Si(111) with one H bonded to every outermost Si atom, etch step (*Si)SiHF2 + HF(g) + H2O(g) → *SiH + H2O(g) + SiHF3(g) (HF breaking the last Si-Si back bond, with H2O as the proton's relay), 1.15 nm² cell | transition-state theory on r²SCAN+rVV10 (remark: this method missed its lab check on barriers) | base-10 logarithm of the forward rate constant in s⁻¹ at 25 °C, with the adsorbed state as the initial state: -5.8 | base-10 logarithm of the forward rate constant in s⁻¹ at 250 °C, with the adsorbed state as the initial state: 1.3 | base-10 logarithm of the forward rate constant in s⁻¹ at 600 °C, with the adsorbed state as the initial state: 5.0